crystal  system  method  remark  common logarithm of the rate constant in s⁻¹ for the adsorbed reactant to cross the barrier at 400 °C  common logarithm of the rate constant in s⁻¹ for the adsorbed reactant to cross the barrier at 600 °C  common logarithm of the rate constant in s⁻¹ for the adsorbed reactant to cross the barrier at 800 °C  common logarithm of the rate constant in s⁻¹ for the adsorbed reactant to cross the barrier at 1000 °C
chlorine-passivated silicon (001) 2×1 surface having SB steps with rebonded edge atoms  reaction SiH2(g) + Cl* → SiH2Cl* (insertion in a surface bond) at a surface Si atom that is rebonded to a step, surface cell area 4.73 nm²  transition-state theory on HSE06-D3(BJ)//r²SCAN+rVV10  not checked against measurements; a higher saddle may lie on the way  3.9  6.1  7.4  8.3